DFT results

Formula; Space group; Functional; Remark; Atomic volume [Å³ per atom]
LiAgMn2Zr2S8; Imm2; DFT (PBEsol); not the ground state; 19.4
ordered Hf1.5Zr0.5TiN2; Cm; DFT (r2SCAN); -; 13.1
K5HBr4; I4/mmm; DFT (PBEsol); -; 33.5
MoRh2Al; P4/mmm; r²SCAN+D3(BJ)+SOC; -; 13.7